Calculated properties

Cd_Ga-B_Ga in gallium nitride (GaN) (charge 0, spin 1/2, about C1 symmetry, nucleus: Ga with 4 N at 1.94 to 2.00 Å, 3.28 Å from the atom with the most spin) was studied in HSE, where its CQ(⁶⁹Ga) equals 7.28 MHz, its η equals 0.73, its Voronoi spin population of the atom equals -0.002 electrons, its spin-up minus spin-down s occupation in the atom's PAW sphere equals -0.001 electrons and its p-projected spin magnetization within the atom's PAW sphere equals -0.001 electrons.
Within HSE, In on Ga's site next to S on O's site in β-Ga2O3 in C2/m (charge +1, spin 1/2, on the O site with 3 Ga at a mean 1.91 Å and the Ga site with 6 O at a mean 2.00 Å, about C1 symmetry, nucleus: Ga with 3 O at 1.81 to 1.83 Å and 1 S at 2.23 Å, 2.23 Å from the atom with the most spin) (remark: this charge is never the stable one) is found to have a CQ(⁶⁹Ga) of 31.0 MHz, a η of 0.36, a Voronoi spin population of the atom of 0.001 electrons, a spin-up minus spin-down s occupation in the atom's PAW sphere of -0.002 electrons, a p-projected spin magnetization within the atom's PAW sphere of -0.004 electrons and a d-projected spin magnetization within the atom's PAW sphere of 0.002 electrons.